Simulation summary

Formula & Space group & Functional & Formation energy [eV per atom] \\
\hline
trigonal Ta2Nb2Pb2C3 (tantalum niobium lead carbide) & P-3m1 & r2SCAN meta-GGA & -0.46 \\